DFT results

| compound | space group | system | theory | remark | result |
|---|---|---|---|---|---|
| ErNiC2 | Amm2 | Lu substituting for Er, 25% Lu | DFT (PBEsol) | - | mean density of states in a window of roughly ±0.4 eV centred on E_F 1.011 states/eV per atom; spin polarization near E_F -75.98 %; net spin magnetic moment per cell 7.834 μB; largest single-site spin moment (m_max) 2.576 μB |
| tetragonal As4Cu3La2Pd | No. 115 | Ba atom occupying a La lattice site (Ba_La), site fraction 1/8 | r²SCAN+SOC | - | mean density of states in a window of roughly ±0.4 eV centred on E_F 0.329 states/eV per atom |
| orthorhombic InSn3Ti12 | No. 47 | - | OFR2 | - | mean density of states in a window of roughly ±0.4 eV centred on E_F 1.476 states/eV per atom |
| rhombohedral BiLaSbY | No. 160 | Zr atom occupying a La lattice site (Zr_La), 25% Zr-doped | DFT-LDA | - | mean density of states in a window of roughly ±0.4 eV centred on E_F 0.318 states/eV per atom |
| rhombohedral NiPd2Sc4Zn | No. 166 | - | SG4 | - | mean density of states in a window of roughly ±0.4 eV centred on E_F 0.745 states/eV per atom |
| hexagonal CoMg15 | No. 187 | Zn atom occupying a Mg lattice site (Zn_Mg) (site 5 of 5), site fraction 1/45 | r²SCAN+rVV10 | doubtful | mean density of states in a window of roughly ±0.4 eV centred on E_F 0.347 states/eV per atom; net spin magnetic moment per cell 5.422 μB |
| monoclinic C3NV2Zr2 | No. 12 | - | r²SCAN+SOC | - | mean density of states in a window of roughly ±0.4 eV centred on E_F 0.396 states/eV per atom |
| Mn2VGeN | I4/mcm | - | BEEF-vdW | - | mean density of states in a window of roughly ±0.4 eV centred on E_F 0.854 states/eV per atom; spin polarization near E_F -8.94 %; largest single-site spin moment (m_max) 1.978 μB |
| BaPt2Au3 | P6/mmm | - | r²SCAN+SOC | doubtful | mean density of states in a window of roughly ±0.4 eV centred on E_F 0.401 states/eV per atom |
| rhombohedral V7Zn | No. 166 | neutral vanadium vacancy defect (Va_V) (next to 7 V and 1 Zn), 32-atom supercell | DFT (PBEsol) | - | mean density of states in a window of roughly ±0.4 eV centred on E_F 1.233 states/eV per atom |
| trigonal IrSn | No. 164 | Cd atom occupying an Ir lattice site (Cd_Ir), site fraction 1/18 | r2SCAN meta-GGA | - | mean density of states in a window of roughly ±0.4 eV centred on E_F 0.369 states/eV per atom |
| monoclinic BiCaHfO6Sr | No. 8 | - | DFT-LDA | doubtful: the average over energy may be far from the value at the Fermi level itself, and can even change the other way | mean density of states in a window of roughly ±0.4 eV centred on E_F 0.215 states/eV per atom |
| orthorhombic BiIn5Mg2 | No. 55 | neutral Mg vacancy defect (Vac_Mg), 32-atom supercell | DFT-LDA | - | mean density of states in a window of roughly ±0.4 eV centred on E_F 0.447 states/eV per atom |
| monoclinic Ca2GaIrO6 | No. 12 | Si atom occupying a Ga lattice site (Si_Ga), site fraction 1/4 | r²SCAN+rVV10 | - | mean density of states in a window of roughly ±0.4 eV centred on E_F 0.305 states/eV per atom; spin polarization near E_F -70.06 %; net spin magnetic moment per cell 6.99 μB; largest single-site spin moment (m_max) 0.852 μB |
| CoPtNi2Al4 | I4/mmm | neutral Al vacancy, 32-atom cell | HSE06 hybrid DFT | - | mean density of states in a window of roughly ±0.4 eV centred on E_F 0.203 states/eV per atom; spin polarization near E_F 22.39 %; net spin magnetic moment per cell 7.272 μB; largest single-site spin moment (m_max) 1.583 μB |
| orthorhombic Al6CuNi4Rh | No. 38 | - | rVV10 | - | mean density of states in a window of roughly ±0.4 eV centred on E_F 0.391 states/eV per atom |
| trigonal C2MoTa | No. 164 | - | DFT (PBEsol) | - | mean density of states in a window of roughly ±0.4 eV centred on E_F 0.564 states/eV per atom |
| cubic AlNbRu2 | No. 225 | Pd atom occupying an Al lattice site (Pd_Al), site fraction 1/8 | DFT (PBEsol) | - | mean density of states in a window of roughly ±0.4 eV centred on E_F 0.417 states/eV per atom |
| orthorhombic MgPt4ScSi2 | No. 38 | neutral Si vacancy defect (Vac_Si) (6-fold site), 24-atom supercell | HSE06 hybrid DFT | - | mean density of states in a window of roughly ±0.4 eV centred on E_F 0.307 states/eV per atom |
| tetragonal AlSc2Y | No. 123 | neutral Sc antisite on the Al site (Sc_Al), 32-atom supercell | DFT (PBEsol) | - | mean density of states in a window of roughly ±0.4 eV centred on E_F 1.250 states/eV per atom |
| orthorhombic Al3PtRu2 | No. 65 | Cd atom occupying an Al lattice site (Cd_Al) (14-fold site), site fraction 1/12 | HSE06 hybrid DFT | - | mean density of states in a window of roughly ±0.4 eV centred on E_F 0.244 states/eV per atom |
| CaCu4In8 | C2/m | neutral Ca-on-In antisite (10-fold site), 26-atom cell | HSE06 hybrid DFT | - | mean density of states in a window of roughly ±0.4 eV centred on E_F 0.271 states/eV per atom |
| Ga3AlN3P | P3m1 | - | mBEEF | - | mean density of states in a window of roughly ±0.4 eV centred on E_F 0.040 states/eV per atom |
| tetragonal CuGaZr4 | No. 97 | - | HSE06 hybrid DFT | - | mean density of states in a window of roughly ±0.4 eV centred on E_F 0.751 states/eV per atom |